Computed values

Q: What does BEEF-vdW give for orthorhombic ZnGa2SiN4 (space group Pmn2_1, no. 31) (compare: mixture)?
A: The E_f (BEEF-vdW) is -0.560 eV per atom, the BEEF-vdW ensemble standard deviation of the formation energy is 0.133 eV per atom, the ensemble error estimate for the energy with respect to the mixture of competing phases is 1 meV per atom and the share of ensemble functionals that energetically favor it over the mixture of competing phases is 2 %.

Q: What does BEEF-vdW give for monoclinic Mo5P3 (space group P2_1/m, no. 11) (compare: mixture)?
A: The E_f (BEEF-vdW) is -0.475 eV per atom, the BEEF-vdW ensemble standard deviation of the formation energy is 0.145 eV per atom, the ensemble error estimate for the energy with respect to the mixture of competing phases is 11 meV per atom and the share of ensemble functionals that energetically favor it over the mixture of competing phases is 2 %.

Task: estimate the BEEF-vdW result for tetragonal BaTiAs2 (space group P4/nmm, no. 129) (compare: mixture).
Answer: E_f (BEEF-vdW) -1.003 eV per atom, BEEF-vdW ensemble standard deviation of the formation energy 0.159 eV per atom, ensemble error estimate for the energy with respect to the mixture of competing phases 39 meV per atom and share of ensemble functionals that energetically favor it over the mixture of competing phases 50 %

Q: What does BEEF-vdW give for tetragonal LaW2N3 (space group P4/mmm, no. 123) (compare: mixture)?
A: The E_f (BEEF-vdW) is -0.803 eV per atom, the BEEF-vdW ensemble standard deviation of the formation energy is 0.194 eV per atom, the ensemble error estimate for the energy with respect to the mixture of competing phases is 50 meV per atom and the share of ensemble functionals that energetically favor it over the mixture of competing phases is 38 %.

Task: estimate the BEEF-vdW result for rhombohedral Hf5C2 (space group R-3m, no. 166) (compare: mixture).
Answer: E_f (BEEF-vdW) -0.535 eV per atom, BEEF-vdW ensemble standard deviation of the formation energy 0.117 eV per atom, ensemble error estimate for the energy with respect to the mixture of competing phases 6 meV per atom and share of ensemble functionals that energetically favor it over the mixture of competing phases 0.00 %

Task: estimate the BEEF-vdW result for trigonal Ca2ScS3 (space group P-3m1, no. 164) (compare: mixture).
Answer: E_f (BEEF-vdW) -2.082 eV per atom, BEEF-vdW ensemble standard deviation of the formation energy 0.222 eV per atom, ensemble error estimate for the energy with respect to the mixture of competing phases 20 meV per atom and share of ensemble functionals that energetically favor it over the mixture of competing phases 1 %

Q: What does BEEF-vdW give for orthorhombic Hf3B (space group Pnma, no. 62) (compare: mixture)?
A: The E_f (BEEF-vdW) is -0.359 eV per atom, the BEEF-vdW ensemble standard deviation of the formation energy is 0.046 eV per atom, the ensemble error estimate for the energy with respect to the mixture of competing phases is 9 meV per atom and the share of ensemble functionals that energetically favor it over the mixture of competing phases is 2 %.

Q: What does BEEF-vdW give for tetragonal Rb2KI2 (space group P4/nmm, no. 129) (compare: mixture) (remark: relaxed again to a volume 9% larger than its try's)?
A: The E_f (BEEF-vdW) is -1.234 eV per atom, the BEEF-vdW ensemble standard deviation of the formation energy is 0.083 eV per atom, the ensemble error estimate for the energy with respect to the mixture of competing phases is 6 meV per atom and the share of ensemble functionals that energetically favor it over the mixture of competing phases is 0.00 %.

Task: estimate the BEEF-vdW result for Ti2NiB3 (space group Pmmm) (compare: mixture).
Answer: E_f (BEEF-vdW) -0.889 eV per atom, BEEF-vdW ensemble standard deviation of the formation energy 0.069 eV per atom, ensemble error estimate for the energy with respect to the mixture of competing phases 3 meV per atom and share of ensemble functionals that energetically favor it over the mixture of competing phases 0.00 %

Task: estimate the BEEF-vdW result for Ba3O2(O2) (space group C2/m) (compare: mixture).
Answer: E_f (BEEF-vdW) -2.337 eV per atom, BEEF-vdW ensemble standard deviation of the formation energy 0.288 eV per atom, ensemble error estimate for the energy with respect to the mixture of competing phases 3 meV per atom and share of ensemble functionals that energetically favor it over the mixture of competing phases 17 %

Q: What does BEEF-vdW give for cubic YCr (space group Pm-3m, no. 221) (compare: elements)?
A: The E_f (BEEF-vdW) is 0.226 eV per atom and the BEEF-vdW ensemble standard deviation of the formation energy is 0.220 eV per atom.

Task: estimate the BEEF-vdW result for orthorhombic Nb4B (space group Pmmn, no. 59) (compare: mixture).
Answer: E_f (BEEF-vdW) -0.314 eV per atom, BEEF-vdW ensemble standard deviation of the formation energy 0.047 eV per atom, ensemble error estimate for the energy with respect to the mixture of competing phases 7 meV per atom and share of ensemble functionals that energetically favor it over the mixture of competing phases 0.00 %